Computed values

r2SCAN+rVV10 predicts that La- and F-doped o-Hf₀.₅Zr₀.₅O₂ (Pca2₁), La on 6.25% of cation sites and F on 3.12% of anion sites (stress-free, single Hf₁₅Zr₁₅La₂O₆₂F₂ special quasirandom structure, collective polarization reversal through the nonpolar tetragonal intermediate) has a transition-state volume per cation of 34.42 Å³ and a theoretical VBM–CBM gap (at the transition state) of 4.67 eV.
r2SCAN-D4//ωB97X-D3(BJ) gives gas-phase CH₂⁺ formation via e⁻ + CH₂NH₂ → NH₂ + CH₂⁺ + 2e⁻ (parent molecule: aminomethyl radical) (remark: not checked against measurements) a thermodynamic energy threshold E_thr at 0 K of 14.75 eV.
transition-state theory on rev-vdW-DF2//r2SCAN+rVV10 predicts that the reaction O-H* + MoF6 → O-MoF5* + HF at a full inhibitor layer of ethanol (bound by EtOH + OH* → C2H5O* + H2O; 3.4 per nm²), less one molecule per cell, on amorphous SiO₂ surface bearing 4.1 OH groups per nm² (1.45 nm² surface unit cell, gas-phase pressure of 10 Pa) (remark: not checked against measurements; one patch of a glass that a learned potential made; the slab has a lower form; with estimated vibrations) has an Arrhenius activation energy referenced to the adsorbed state at 400 °C of 0.58 eV, a log10 k_fwd (k_fwd in s⁻¹, adsorbed reactant) at 400 °C of 6.2, a log10 of the back-reaction rate constant in s⁻¹ at 400 °C of 12.3 and a log10 of the reaction probability at 400 °C of -8.2.
HSE gives the point defect Ga_{As} in cubic gallium(III) arsenide (charge +1, spin 3/2, about Td symmetry, nucleus: Ga with 4 As at 2.45 to 2.47 Å, 6.21 Å from the atom with the most spin, mean of 12 alike) (remark: the ground state is unsure; the isotropic part lacks core polarization) a gallium-69 contact hyperfine constant of 8.84 MHz and a dipolar hyperfine coupling T(⁶⁹Ga) (A∥ = A_iso + 2T) of 2.17 MHz.
r²SCAN gives cleavage along a (111) plane doped with Cd at Cu sites in copper (Cu) (Fm3̄m, No. 225) (Cd areal density 4.52 nm⁻², i.e. 1 per 4 in-plane primitive cells, uncharged cell, interlayer spacing 2.06 Å at the cut) an unrelaxed W_sep at large separation of 2.668 J m⁻².
HSE06 on r2SCAN+rVV10 geometries predicts that the polar Pca2₁ phase of Hf₀.₅Zr₀.₅O₂ with 12.5 cat.% Yb and compensating vacancies on 3.12% of O sites (zero stress, single Hf₁₄Zr₁₄Yb₄O₆₂ SQS, homogeneous polarization switching via Pbcm, O ions crossing the cation planes) (remark: not checked against measurements) has a switching barrier Eb of 192.7 meV per formula unit.
transition-state theory on r2SCAN+rVV10 (no better than guessing on published processes) gives the initial uptake of isopropoxodimethylaluminium after the inhibitor bis(dimethylamino)dimethylsilane (100 Pa; a full layer wherever it stays) on bare W(110) vs. a-SiO₂ (4.1 OH/nm²) (precursor partial pressure 10 Pa) (remark: this method missed its lab check on sticking probabilities; first steps on ideal surfaces, not a film's selectivity; one patch of a glass that a learned potential made; the reference surface relaxed to a lower form; the slab has a lower form; this approach missed its lab check on selectivity; uptake on SiO2 is rough; uptake on W(110) is rough) a log10 uptake rate on W(110) minus log10 uptake rate on SiO₂ at 150 °C of -7.8 and a log10 uptake rate on W(110) minus log10 uptake rate on SiO₂ at 250 °C of -7.0.
r²SCAN gives hcp Re (303̄1)[12̄10] symmetric tilt grain boundary (remark: not checked against measurements; may depend on the cell's size) a work of separation relative to the crystal's relaxed free surfaces of 5.13 J m⁻².
r2SCAN+rVV10 gives the reaction SiH3* → SiH* + H2(g) (elimination from an adsorbed fragment; the group's H leaves with one of its own H atoms) at the two atoms of one dimer (Ge-SiH3 and Ge-H) on otherwise H-saturated Ge(001)(2×1) (surface cell area 2.56 nm²) a ZPVE correction to the activation barrier of -0.11 eV and a change in zero-point energy on reaction to the separated products of -0.16 eV.
rev-vdW-DF2 predicts that the elementary step CH₂NH₂* + * → CHNH₂* + H* on TaSi₂(101̄2) with Si termination has a C-H separation at the saddle point for the dissociating bond of 1.58 angstrom, a magnitude of the imaginary vibrational wavenumber at the saddle point, slab kept rigid of 995 cm-1, a net adsorbate charge at the transition state from Bader analysis of -1.04 e and a zero-point energy correction to the forward activation energy of -0.16 eV.
r²SCAN gives ruthenium monoaluminide (RuAl) (Pm3̄m, No. 221) (under uniaxial tension along [110], all other stress components relaxed) a small-strain Young's modulus of 306 GPa.
PBEsol + transition-state theory with r2SCAN vibrations gives the Al adatom on Au-terminated fluorite AuAl2(100) (ideal cut, lowest-energy termination) (remark: the same calculation in r2SCAN missed its lab check on pure metals' adatoms; its lowest form is 2 × Al vacancy plus 3 × Al adatom; may not be converged with the cell's size; this ideal face wouldn't be stable in equilibrium) a lg D_defect (D in cm²/s, 300 °C) of -10.5.
ωB97M-V//ωB97X-D3(BJ) gives the gas-phase dissociative ionization e⁻ + YI2(OH) → YI(OH)⁺ + I + 2 e⁻ (remark: not checked against measurements) a thermodynamic energy threshold E_thr at 0 K of 9.93 eV.
rev-vdW-DF2 predicts that the dissociation of adsorbed N₂ into 2 N adatoms on Ir(111) with NH preadsorbed at 3.9 nm⁻² (1.03 nm² surface supercell) (remark: the barrier may be far too high, as the path may not begin at the reactant's lowest pose; counts from the reactant's rearranged layer; the top may be too high, as its layer is in a higher form than the reactant's; the search may have missed a lower arrangement of the layer) has a TS bond distance of the cleaving N–N bond of 1.80 angstrom, a magnitude of the imaginary vibrational wavenumber at the saddle point, slab kept rigid of 589 cm-1, a net adsorbate charge at the transition state from Bader analysis of -1.10 e and a zero-point energy correction to the forward activation energy of -0.08 eV.
ωB97M-V/C-PCM//B3LYP-D4 gives the Si(NHSiH₃)₂(OH)-OSiH₃ + F⁻ reaction in water (Si–O cleavage, silicon oxynitride cluster model) (explicit solvation by 3 further H2O, 1 mol dm⁻³ etchant, by an associative mechanism) (remark: this method missed its lab check) a free energy of the pre-reaction complex with respect to the isolated reactants at 25 °C of 20.7 kJ/mol, a relative Gibbs energy of TS1 (Si-F formation, 25 °C, separated reactants taken as zero) of 42.8 kJ/mol, a free energy ΔG of the reaction intermediate referenced to infinitely separated reactants (adduct, 25 °C) of 17.2 kJ/mol, a free energy of the second transition state (Si–O bond breaking) relative to the isolated reactants at 25 °C of 63.2 kJ/mol and a product-complex free energy at 25 °C, referenced to the free reactants of 37.1 kJ/mol.
LDA on r2SCAN+rVV10 geometries gives a vacuum-separated ZrO₂ (010) slab containing 6 cation planes and constructed from the non-centrosymmetric orthorhombic structure (space group Pca2_1) (c as the polar axis, uptake of 1 HF per surface in a 27 Å² cell) (remark: not checked against measurements) a specific surface energy (mean of both faces, relative to the crystal and free HF at 0 K) of 0.44 J m⁻², an E_form from bulk monoclinic P21/c and free molecular HF at 0 K of 163.3 meV per cation, a bulk energy of the parent phase with respect to monoclinic P21/c bulk of 40.1 meV per cation and a mean HF uptake energy per molecule, relative to the adsorbate-free film (negative if downhill) of -2.489 eV.